Calculated properties

We ran optB88-vdW//r²SCAN+rVV10 on the reaction [C5H9O2]* + MoCl5 → Cl* + [C5H9O2]MoCl4 at a full inhibitor layer of pivalic acid (bound by tBuCOOH + OH* → C5H9O2* + H2O; 3.6 per nm²), less one molecule per cell, on amorphous Al2O3 with 7.2 OH/nm² (slab cell with a surface area of 1.11 nm²) (remark: not checked against measurements; from a constrained structure, not a true saddle; one patch of a glass that a learned potential made; the slab has a lower form) and found that its apparent barrier (transition state vs. separated reactants) is 0.06 eV and its activation barrier from the adsorbed state is 1.08 eV.
When a free-standing (101) film of 5 cation layers cut from tetragonal (P42/nmc) Hf0.5Zr0.5O2 (indexed on a 3.6 × 3.6 × 5.2 Å cell, Hf and Zr in alternate planes, with 1 HCl taken up on each face per 45 Å² cell) is calculated with one-shot HSE06 on r²SCAN+rVV10 orbitals and geometries (remark: not checked against measurements; sensitive to the arrangement of H; the k-mesh can miss a band edge), the bulk-referenced electron affinity (average of the two surfaces) is 2.81 eV.
When a Cu dopant on a Ga site in monoclinic Ga2O3 (Ga site, CN = 6 (O), d_avg = 2.00 Å, M = 3 μB (q = +1), 2 μB (q = 0)) is calculated with HSE06 + one-dimensional multiphonon theory (remark: the host also self-traps holes; near or past the s-wave limit, so it only shows fast capture; such values missed their lab check badly, and real capture can be far faster), the direct multiphonon-emission cross section for valence-band hole capture at 300 K, q = 0 is 8.3e-16 cm², the direct multiphonon-emission cross section for valence-band hole capture at 150 K, q = 0 is 4.4e-16 cm², the direct multiphonon-emission cross section for valence-band hole capture at 450 K, q = 0 is 1.3e-15 cm², the direct multiphonon rate coefficient for hole capture at T = 300 K into the defect with initial charge q = 0 is 5e-09 cm³/s and the apparent activation energy Eσ for hole capture at charge 0, from the cross-section near 300 K is 0.03 eV.
When the intermediate in the aqueous cleavage of the Si-Si bond of Si(SiH3)(NH2)(OH)-SiH3 (a cluster model of silicon with nitrogen) by water (3 further explicit waters, in pure water, associative path; at this point: adduct) is calculated with B3LYP-D4/C-PCM, the Si-Si bond distance (bond to the leaving group) is 2.353 Å.
When the gas-phase reaction Ti(N(CH3)2)3Cp → Ti(N(CH3)2)2Cp + N(CH3)2 is calculated with a collision-limit estimate on PBE0-D3(BJ) with Lindemann falloff (remark: not checked against measurements), the log10 of an upper bound on the rate constant in s⁻¹ at 300 °C, in 100 Pa of N2 is -3.1.
We ran transition-state theory on r²SCAN+rVV10 on the ligand transfer F* + Ga(CH3)3 → CH3* + GaF(CH3)2, which hands CH3 to a top Zn atom (originally bonded to 4 F and 1 O) on fluorinated (10-10) facet of wurtzite-phase ZnO carrying 11.9 F per square nanometre (A = 1.34 nm² per surface cell) (remark: this method missed its lab check on barriers; a higher saddle may lie on the way; a lower path may exist; the barrier may be largely the molecule's release from another site; the products lie above the transition state; the surface is metastable, as it has a lower form) and found that its log10 of the kinetic constant in s⁻¹ for the adsorbed molecule passing over the barrier at 150 °C is 9.1, its log10 of the kinetic constant in s⁻¹ for the adsorbed molecule passing over the barrier at 250 °C is 9.7 and its log10 of the kinetic constant in s⁻¹ for the adsorbed molecule passing over the barrier at 350 °C is 10.1.
When interstitial C in Cu (space group Fm-3m) (108-site supercell) is calculated with r2SCAN, the QTAIM atomic charge q(C) is -0.93 e, the closest C-Cu contact is 1.91 Å, the nearest-neighbour coordination of carbon is 6, the relaxation volume ΔV_rel is 9.6 Å^3 and the one-third of the trace of the elastic dipole tensor is 9.8 eV.
We ran r²SCAN+rVV10 on a C atom (bonded to 2 H, and to O and Si of the surface) of intact adsorbed CH2 on (101)-oriented α-cristobalite SiO2 with a single-silanol surface concentration of 4.9 × 10¹⁴ cm⁻² (adsorbate coverage of 0.61 per nm²) (remark: at best metastable, as a reacted form is lower) and found that its minimum bond distance r_min(C–H) is 1.08 Å, its distance from C to its farthest bonded H neighbor is 1.09 Å, its C–O bond length to the surface is 1.58 Å, its C–Si bond length to the surface is 2.01 Å and its vertical offset Δz from the highest non-H atom of the pre-adsorption surface is -0.9 Å.